Computed values

formula & symmetry & case & theory & result \\
\hline
GaCCl & P-3m1 & two-dimensional (2D) nanosheet, 2 layers & rev-vdW-DF2 & DOS within ~0.2 eV of EF 0.123 states/eV per atom \\
tungsten molybdenum silicide WMo2Si6 & C222 & - & HSE06+D3(BJ) & theoretical minimum direct band gap 1.067 eV \\
YSeH & P-6m2 & point defect N_Se, 1 in 8 & HSE06 & theoretical max. energy gap near EF 1.524 eV; theoretical highest occupied to lowest unoccupied eigenvalue gap 0.410 eV; total magnetic moment per cell 0.999 μB; highest spin magnetic moment among all atomic sites 0.570 μB \\
Al-Cu compound AlCu & P-6m2 & - & PBE & DOS within ~0.2 eV of EF 0.243 states/eV per atom; mean Fermi velocity ⟨vF⟩ 8.279 10⁵ m/s \\